{"formula": "hexagonal La2O3", "sg": "P-3m1", "case": "interstitial O, charge -1, spin 1/2, about C2h symmetry, nucleus: La with 7 O at 2.35 to 2.72 Å, 4.82 Å from the atom with the most spin, mean of 2 alike", "xc": "PBEsol on HSE06 geometries", "remark": "this charge is never the stable one; the isotropic part lacks core polarization", "¹³⁹La isotropic hyperfine coupling constant [MHz]": 40.0, "anisotropic ¹³⁹La hyperfine coupling constant b (A∥ = a + 2b) [MHz]": 11.5}